Simulation summary

## V2CuCS2 (P3m1, no. 156)
DFT (r2SCAN) results
remark: doubtful
room-temperature resistivity: 209.2 uOhm cm